First-principles data

According to RPBE//rev-vdW-DF2, the reaction MoH2(EtCp)2* + O* → MoH2(cyclo[C(CH2CH2)CHCHCHCH])(EtCp)* + OH* on Mo(110) precovered with 9.1 O per nm² (supercell area of 1.75 nm²) (remark: the clean surface's cell may differ in width) has a change in transition-state energy from the clean surface, with both energies relative to the gas of 2.64 eV.

At the optB88-vdW//rev-vdW-DF2 level, the decomposition of CH₃CH₂OH* into CH₂CH₂OH* and H* over Rh(111) with MeCp preadsorbed at 1.9 × 10¹⁴ cm⁻² (supercell area of 1.57 nm²) (remark: the same calculation in rev-vdW-DF2 missed its lab check on clean surfaces' barriers; it binds differently on the clean surface; the clean surface's cell may differ in width) shows a change in transition-state energy from the clean surface, with both energies relative to the gas of 0.17 eV.

According to r²SCAN+rVV10//rev-vdW-DF2, the reaction Al(CH3)2Cl* → Al(CH3)Cl* + CH3* on Al-terminated γ-TiAl(110) precovered with 8.8 Cl per nm² (supercell area of 1.37 nm²) (remark: the same calculation in rev-vdW-DF2 missed its lab check on clean surfaces' barriers; the layer has a lower arrangement that the search missed; the barrier may be far too high, as the path may not begin at the reactant's lowest pose; the saddle has no imaginary mode on a rigid slab; the surface itself rearranges; counts from the reactant's rearranged layer; the top may be too high, as its layer is in a higher form than the reactant's; the search may have missed a lower arrangement of the layer; may include a further rebuilding of the surface; the layer is metastable; the saddle is mainly another motion than the bond's breaking; the slab's lower magnetic state isn't used; it binds differently on the clean surface) has a change in transition-state energy from the clean surface, with both energies relative to the gas of 2.53 eV.

According to r²SCAN+rVV10//rev-vdW-DF2, the reaction Ru(C2H5)Cp(CO)2* → Ru(C2H5)Cp(CO)* + CO* on Ru(10-15) precovered with 8.9 CO per nm² (supercell area of 1.69 nm²) (remark: the same calculation in rev-vdW-DF2 missed its lab check on clean surfaces' barriers; it binds differently on the clean surface) has a change in transition-state energy from the clean surface, with both energies relative to the gas of 1.52 eV.

At the RPBE//rev-vdW-DF2 level, surface Al(CH₃)₃ splitting into Al(CH₃)₂ and CH₃, all adsorbed, on Al/Sc-terminated Al₃Sc(111) precovered with 4.3 N(CH₃)₂ per nm² (supercell area of 1.16 nm²) (remark: the saddle has no imaginary mode on a rigid slab; the layer rearranges into a higher form than its reference, and a lower one may exist; the barrier may be too low, as DFT didn't follow the whole path; it binds differently on the clean surface) shows a change in transition-state energy from the clean surface, with both energies relative to the gas of 2.02 eV.

At the RPBE//rev-vdW-DF2 level, surface Co(CO)₃(NO) splitting into Co(CO)₃ and NO, all adsorbed, on Al/Co-terminated CoAl(110) precovered with 4.4 CO per nm² (supercell area of 0.91 nm²) (remark: the saddle has no imaginary mode on a rigid slab; the clean surface's value is doubtful) shows a change in transition-state energy from the clean surface, with both energies relative to the gas of 0.93 eV.

According to rev-vdW-DF2, the reaction H2* + Cl* → HCl* + H* on Si-terminated IrSi(011) (axes b < a < c) precovered with 8.9 Cl per nm² (supercell area of 1.57 nm²) (remark: this method missed its lab check on clean surfaces' barriers; it binds differently on the clean surface) has a change in transition-state energy from the clean surface, with both energies relative to the gas of 0.73 eV.

At the RPBE//rev-vdW-DF2 level, the reaction Co(acac)3* → Co(acac)2* + acac* on Si-terminated CoSi2(111) precovered with 16.1 Si per nm² (1.49 nm² cell, acac: acetylacetonate) (remark: the barrier may be far too high, as the path may not begin at the reactant's lowest pose; DFT didn't follow the whole path; it binds differently on the clean surface; the clean surface's value is doubtful) shows a change in transition-state energy from the clean surface, with both energies relative to the gas of 0.35 eV.

At the rev-vdW-DF2 level, Co(CO)₄* → Co(CO)₃* + CO* on the Co/Si-terminated CoSi(100) surface with 20.5 preadsorbed Co atoms/nm² (supercell area of 1.17 nm²) (remark: this method missed its lab check on clean surfaces' barriers; the clean surface's value is doubtful) shows a change in transition-state energy from the clean surface, with both energies relative to the gas of -1.72 eV.

According to RPBE//rev-vdW-DF2, the reaction Ru(acac)2(CO)2* → Ru(CH3C(O)CC(CH3)O)(acac)(CO)2* + H* on Al-terminated RuAl(100) precovered with 1.9 acac per nm² (1.61 nm² cell, acac: acetylacetonate) has a change in transition-state energy from the clean surface, with both energies relative to the gas of 1.10 eV.

At the RPBE//rev-vdW-DF2 level, the reaction Ir(EtCp)(cod)* + O* → Ir(cyclo[C(CHCH3)CHCHCHCH])(cod)* + OH* on Ir(211) precovered with 7.7 O per nm² (1.82 nm² cell, cod: 1,5-cyclooctadiene) (remark: the clean surface was searched harder than the layer; it binds differently on the clean surface; the clean surface's cell may differ in width) shows a change in transition-state energy from the clean surface, with both energies relative to the gas of 0.60 eV.

According to r²SCAN+rVV10//rev-vdW-DF2, the CHCCH* → CHC* + CH* step on a mixed Ni/Si-terminated NiSi(111) slab carrying 13.0 co-adsorbed O per nm² (supercell area of 1.16 nm²) (remark: the same calculation in rev-vdW-DF2 missed its lab check on clean surfaces' barriers; the layer has a lower arrangement that the search missed; the barrier may be too high, as the path starts above the reactants' lowest state; the surface itself rearranges; counts from the reactant's rearranged layer; the top may be too high, as its layer is in a higher form than the reactant's; may include a further rebuilding of the surface) has a change in transition-state energy from the clean surface, with both energies relative to the gas of 0.25 eV.

At the r²SCAN+rVV10//rev-vdW-DF2 level, the surface reaction Si₃H₈* → SiH₃SiH₂SiH₂* + H* over PtSi(011), Si-terminated, axes b < a < c, with a preadsorbed Si density of 15.8 per nm² (supercell area of 1.58 nm²) (remark: the same calculation in rev-vdW-DF2 missed its lab check on clean surfaces' barriers; the search may have missed a lower arrangement of the layer; the clean surface was searched harder than the layer) shows a change in transition-state energy from the clean surface, with both energies relative to the gas of 0.51 eV.

At the RPBE//rev-vdW-DF2 level, TiF₄* → TiF₃* + F* on Al-terminated Al₃Ti(110) with 17.1 Al/nm² preadsorbed (supercell area of 1.4 nm²) (remark: a structure isn't fully relaxed; DFT didn't follow the whole path; it binds differently on the clean surface) shows a change in transition-state energy from the clean surface, with both energies relative to the gas of 0.54 eV.

According to r²SCAN+rVV10//rev-vdW-DF2, SiH₄* dissociation to SiH₃* + H* on the Ru/Si termination of CsCl-type RuSi(110), Cl-precovered at 8.2 nm⁻² (supercell area of 0.97 nm²) (remark: the same calculation in rev-vdW-DF2 missed its lab check on clean surfaces' barriers; the layer has a lower arrangement that the search missed; the surface itself rearranges; the layer rearranges into a higher form than its reference, and a lower one may exist; the search may have missed a lower arrangement of the layer) has a change in transition-state energy from the clean surface, with both energies relative to the gas of 1.10 eV.

At the rev-vdW-DF2 level, SiHCl₃* dissociation into SiHCl₂* and Cl* on Si-terminated TaSi₂(10-12) with 15.7 preadsorbed F atoms per nm² (supercell area of 1.53 nm²) (remark: this method missed its lab check on clean surfaces' barriers; the layer has a lower arrangement that the search missed; the surface itself rearranges; counts from the reactant's rearranged layer; the top may be too high, as its layer is in a higher form than the reactant's; the search may have missed a lower arrangement of the layer; may include a further rebuilding of the surface; further bonds break past the saddle; it binds differently on the clean surface) shows a change in transition-state energy from the clean surface, with both energies relative to the gas of 2.28 eV.

At the RPBE//rev-vdW-DF2 level, the WBr* to W* + Br* step over Si-terminated tetragonal WSi₂(112) pre-covered by Si at 14.5 per nm² (supercell area of 1.24 nm²) (remark: the barrier may be too high, as the path starts above the reactants' lowest state; the search may have missed a lower arrangement of the layer) shows a change in transition-state energy from the clean surface, with both energies relative to the gas of -0.01 eV.

According to optB88-vdW//rev-vdW-DF2, the reaction TiBr4* → TiBr3* + Br* on Si-terminated C54-TiSi2(111) precovered with 5.9 I per nm² (1.36 nm² cell) (remark: the same calculation in rev-vdW-DF2 missed its lab check on clean surfaces' barriers; the layer has a lower arrangement that the search missed; the layer rearranges into a higher form than its reference, and a lower one may exist; only an estimate, as no saddle converged; it binds differently on the clean surface) has a change in transition-state energy from the clean surface, with both energies relative to the gas of 0.37 eV.